Simulation summary

TiNiPdGa (F-43m) / r²SCAN / C11: 185 GPa / C12: 172 GPa / C44: 65.6 GPa
HfP2S6 (Fdd2) / r2SCAN+rVV10 / C44: 8.0 GPa / C55: 0.1 GPa / C66: 10.3 GPa
Sb4Te3 (R-3m) / r2SCAN+rVV10 / C11: 82.8 GPa / C12: 23.4 GPa / C13: 22.4 GPa / C33: 34.2 GPa / C44: 27.9 GPa / C14: -14.9 GPa
GeSi2O6 (C2/c) / r²SCAN / C46: 20.5 GPa
FeRh5Al6 (Immm) / r²SCAN / C44: 130 GPa / C55: 123 GPa / C66: 129 GPa
Zr4Ga3Al (Pmm2) / r²SCAN / C11: 205 GPa / C12: 103 GPa / C13: 46.2 GPa / C22: 162 GPa / C23: 70.3 GPa / C33: 273 GPa
C4H6AgN3O5 (Pnma) / r2SCAN+rVV10 / C44: 2.3 GPa / C55: 8.4 GPa / C66: 4.1 GPa
Ta4NiAl (P4/mcc) / r²SCAN / C11: 335 GPa / C12: 156 GPa / C13: 116 GPa / C33: 390 GPa / C44: 122 GPa / C66: 126 GPa
C5H5AgO4 (P21) / r2SCAN+rVV10 / C46: 1.8 GPa
TaW3 (P2/m) / r²SCAN / C46: 14.1 GPa
C16H8Ag2F6N2O4 (C2/c) / r2SCAN+rVV10 / C46: -2.1 GPa
CaCo5Zn7 (Imm2) / r²SCAN / C11: 231 GPa / C12: 74.1 GPa / C13: 51.0 GPa / C22: 229 GPa / C23: 35.0 GPa / C33: 228 GPa
Ca2Pd3As2 (C2/m) / r²SCAN / C44: 30.5 GPa / C55: 21.9 GPa / C66: 34.3 GPa / C15: -3.5 GPa / C25: -19.0 GPa / C35: 16.8 GPa
La3Cu2 (I4/mmm) / r²SCAN / C11: 70.4 GPa / C12: 31.0 GPa / C13: 27.3 GPa / C33: 59.6 GPa / C44: 23.1 GPa / C66: 17.9 GPa
PtC4O2N2H10Cl2 (P-1) / r2SCAN+rVV10 / C24: 2.1 GPa / C25: 2.1 GPa / C26: 3.1 GPa / C34: 4.0 GPa / C35: -0.1 GPa / C36: -0.7 GPa
ZrAg3 (Pmmn) / r²SCAN / C11: 208 GPa / C12: 78.1 GPa / C13: 69.7 GPa / C22: 166 GPa / C23: 110 GPa / C33: 189 GPa
δ′-strontium metasilicate / r²SCAN / C11: 166 GPa / C12: 63.1 GPa / C13: 47.4 GPa / C22: 136 GPa / C23: 50.6 GPa / C33: 158 GPa
AgUVO6 (P21/c) / r²SCAN / C11: 55.4 GPa / C12: 38.6 GPa / C13: 26.1 GPa / C22: 153 GPa / C23: 69.7 GPa / C33: 136 GPa
Cu6CoF12 (P-1) / r2SCAN+U / C24: 5.4 GPa / C25: -1.2 GPa / C26: -10.5 GPa / C34: -9.5 GPa / C35: -1.0 GPa / C36: -9.2 GPa
elpasolite K2NaScF6 (Fm-3m) / r²SCAN / C11: 101 GPa / C12: 21.2 GPa / C44: 21.9 GPa
GdNiO2 (C2/m) / r2SCAN+U / C44: 4.2 GPa / C55: 14.5 GPa / C66: 53.9 GPa / C15: 8.9 GPa / C25: 2.2 GPa / C35: 16.9 GPa
NiAu2F8 (C2) / r2SCAN+U+rVV10 / C11: 145 GPa / C12: 46.8 GPa / C13: 14.2 GPa / C22: 84.0 GPa / C23: 20.5 GPa / C33: 42.6 GPa
La4Mg3Ga (P4/mmm) / r²SCAN / C11: 47.7 GPa / C12: 36.0 GPa / C13: 31.0 GPa / C33: 44.3 GPa / C44: 34.7 GPa / C66: 35.8 GPa
Pd6Ga2As (P-62m) / r²SCAN / C11: 212 GPa / C12: 148 GPa / C13: 151 GPa / C33: 163 GPa / C44: 77.5 GPa